Computed values

CH3OH* → CH3O* + H* on Rh(111) already carrying 9.9 × 10¹⁴ CO/cm², simulation cell of 1.01 nm² in the surface plane
functional: harmonic transition-state theory on RPBE//rev-vdW-DF2
remark: the barrier may be too high, as the path starts above the reactants' lowest state
log10 kb (s⁻¹ per site, unit coverages) at 300 °C: 6.0
log10 of the reactive sticking probability at 300 °C, assuming no blocking by the layer: -20.2

CH3CH2O* dissociation to CH3CHO* + H* at the (111) surface of iridium
functional: harmonic transition-state theory on rev-vdW-DF2
remark: this method missed its lab check on barriers
log10(kf/s⁻¹) at 200 °C: 12.5
log10(kf/s⁻¹) at 300 °C: 12.6
log10(kf/s⁻¹) at 400 °C: 12.6
log10 kb (s⁻¹ per site, unit coverages) at 300 °C: 8.9

β-Si3N4(0001) with 6.0 NH2 and 6.0 NH per nm², band of the symmetric N-H stretch of weakly hydrogen-bonded NH2 bonded to Si (3 modes per cell) at the reacting site before the step N-H* + HfCp(NMe2)3 → N-Hf(C5H5)(NMe2)2* + HNMe2, 1.5 nm² cell
functional: r²SCAN+rVV10
remark: not checked against measurements
IR band intensity per simulation cell (electric field along the surface normal): 0.0 km/mol

monoclinic (P21/c) HfO2 with Eu on 12.5% of the cation sites and compensating vacancies on 3.12% of the O sites, stress-free, one quasi-random Hf28Eu4O62 cell
functional: HSE
mean static dielectric constant at fixed strain: 17.2
smallest principal component of the clamped static dielectric tensor: 15.1
middle principal static relative permittivity at fixed strain: 17.6
ε_max^S (static, largest principal value): 19.1